We ran ωB97M-V//ωB97X-D3(BJ) on gaseous Ge(SH) (name: (sulfanyl)germanium) and found that its Ge 4p share of the extra electron's orbital in the relaxed anion is 88 %, its S 3p share of the extra electron's orbital in the relaxed anion is 10 % and its root-mean-square radius of the extra electron's orbital in the relaxed anion is 2.1 Å.
We ran ωB97M-V//ωB97X-D3(BJ) on gaseous GeMe2(NMe2) (name: (dimethylamido)dimethylgermanium) and found that its Ge 4p share of the extra electron's orbital in the relaxed anion is 55 %, its Ge 4s share of the extra electron's orbital in the relaxed anion is 20 %, its C 2p share of the extra electron's orbital in the relaxed anion is 12 %, its H 1s share of the extra electron's orbital in the relaxed anion is 6 % and its root-mean-square radius of the extra electron's orbital in the relaxed anion is 1.9 Å.
We ran ωB97M-V//ωB97X-D3(BJ) on gaseous GeFI (name: fluoroiodogermylene) and found that its Ge 4p share of the extra electron's orbital in the relaxed anion is 86 %, its I 5p share of the extra electron's orbital in the relaxed anion is 7 %, its F 2p share of the extra electron's orbital in the relaxed anion is 4 % and its root-mean-square radius of the extra electron's orbital in the relaxed anion is 2.0 Å.
When gaseous GeMe2(CF3) (name: dimethyl(trifluoromethyl)germanium) is calculated with ωB97M-V//ωB97X-D3(BJ), the Ge 4p share of the extra electron's orbital in the relaxed anion is 55 %, the Ge 4s share of the extra electron's orbital in the relaxed anion is 21 %, the C 2p share of the extra electron's orbital in the relaxed anion is 12 %, the H 1s share of the extra electron's orbital in the relaxed anion is 6 % and the root-mean-square radius of the extra electron's orbital in the relaxed anion is 1.9 Å.